compound	symmetry	system	functional	¹¹B Fermi contact term A_iso [MHz]	¹¹B anisotropic hyperfine constant b (A∥ = a + 2b) [MHz]	nuclear quadrupole coupling constant of ¹¹B [MHz]	atomic spin population (Voronoi partitioning) [electrons]
h-BN	P63/mmc	Al on B's site next to B on N's site, at the measured lattice, charge -1, spin 1/2, about Cs symmetry, nucleus: B with 3 B at 1.62 to 1.82 Å and 1 Al at 1.91 Å, part of the defect and with the most spin	PBEsol on HSE06 geometries	157	28.9	2.74	0.466